Simulation summary

When a neutral S atom on Si's site in clean Si(001)-2×1, with its top layer of Sb (2.36 nm² cell) is calculated with r2SCAN+rVV10 (remark: this method missed its lab check; includes a rearrangement of the surface; may include the trapping of the dopant's carrier), the E<sub>seg</sub>(9→3), inter-row site, negative = favourable is -0.07 eV and the segregation energy from layer 9 to layer 3 (beneath a dimer row), negative if favorable is -0.24 eV.

We ran RPBE//r2SCAN+rVV10 on a neutral Te atom on Ge's site in biaxially strained (−3.0%) clean Ge(001)-(2×1) (surface cell area 1.20 nm²) (remark: r2SCAN+rVV10 missed its lab check; its electronic state is in doubt; may include the trapping of the dopant's carrier) and found that its E<sub>seg</sub>(9→3), inter-row site, negative = favourable is -0.87 eV.